Computed values

Crystal; System; Theory; Remark; Reaction energy with the products still adsorbed, referenced to the separated reactants [eV]; Energy of the separated products relative to the separated reactants [eV]; Energy required to desorb the gaseous product [eV]
methylated amorphous SiO2 (a model of SiOCH), with 2.8 Si-CH3 and 1.4 OH per nm², carrying the product of Ru(chd)(CO)3 → Ru(chd)(CO)2* + CO; reaction Ru(chd)(CO)2* + H2 → Ru(chd)(CO)(H2)* + CO, simulation cell cross-section 1.45 nm²; ωB97M-V//r2SCAN+rVV10; "not checked against measurements; one patch of a glass that a learned potential made; the slab may have a lower form"; 0.92; 1.01; 0.10